Calculated properties

crystal & case & theory & remark & ⁹¹Zr principal hyperfine coupling constant of smallest magnitude [MHz] & ⁹¹Zr hyperfine interaction tensor eigenvalue of second-largest magnitude [MHz] & zirconium-91 principal hyperfine coupling (largest in magnitude) [MHz] \\
\hline
monoclinic zirconium(IV) oxide & vacant oxygen site, charge -1, spin 1/2, on the O site with 4 Zr at a mean 2.21 Å, about C1 symmetry, nucleus: Zr with 6 O at 2.03 to 2.32 Å, 3.31 Å from the atom with the most spin & hybrid DFT (HSE06) & hardly checked against measurements for such a metal; much of the isotropic part may be the PAW potential's error; the isotropic part is numerically unsure by about 3 MHz; the orbital term is left out, and may be large; the isotropic part lacks core polarization & 3.96 & 10.7 & 17.8 \\